DFT results

Q: What does transition-state theory on r2SCAN+rVV10 give for the etch step (*O)2SiF2 + H(g) → (*O)SiHF2 + *O• (H• breaking the Si-O back bond, from the Si side) on α-quartz SiO2(0001) with 9.7 × 10¹⁴ F atoms/cm² (A_cell = 1.44 nm²) (remark: this method missed its lab check on barriers; a lower path may exist; semilocal DFT tends to lower or remove radicals' barriers)?
A: The log10 of the elementary-step rate per free surface site in s⁻¹ from the gas at p = 1 Torr and T = 25 °C is -33.5, the log10 of the elementary-step rate per free surface site in s⁻¹ from the gas at p = 1 Torr and T = 250 °C is -16.8 and the log10 of the elementary-step rate per free surface site in s⁻¹ from the gas at p = 1 Torr and T = 600 °C is -7.9.